Simulation summary

* Li₂BaSiS₄ (I4̄2m, No. 121): r²SCAN effective mass of electrons 0.44 m0
* ordered MgS₀.₅Se₀.₂₅Te₀.₂₅ (Cm, No. 8): MGGAC effective mass of electrons 0.33 m0
* ordered Na₀.₅Li₀.₅MgI₃ (Cm, No. 8): r²SCAN effective mass of electrons 0.33 m0
* LiBeP (R3̄m, No. 166): r²SCAN+D3(BJ) effective mass of electrons 0.32 m0